Simulation summary

## amorphous HfO2 surface at a coverage of 6.7 OH per nm², surface Hf atom (bonded to 5 O; 3.1 Å below the adsorbate-free surface's top heavy atom) beside reacted SiH2 (turned into H3OSi (with OH from the slab, on O)), coverage 0.84 per nm²
HSE06 ΔSCF on r2SCAN+rVV10 geometries results
remark: its lab check passed, but had no case like this; one small patch, and a learned potential made the glass; its calibration, in a metal, may not carry over; other products may be lower; less sure, as electrons probably drifted into a level that the hole pulls down; less sure for a transition metal in a compound
Hf 4f7/2 BE (vs. E_vac of the adsorbate-free surface, one-point calibration to experiment): 20.16 eV